DFT results

DFT-r2SCAN gives SrMgLaIn (space group F-43m, No. 216) a volume of 32.6 Å³ per atom.